Computed values

ordered Mg$_{0.5}$Hg$_{0.5}$In$_{2}$S$_{4}$ in F$\bar{4}$3m by PET-MAD-S 1.6 (machine-learned potential) -> heat of formation -0.87 eV per atom
Ti$_{12}$In$_{2}$GaSn in P$\bar{6}$m2 by PET-MAD-S 1.6 (machine-learned potential) -> heat of formation -0.27 eV per atom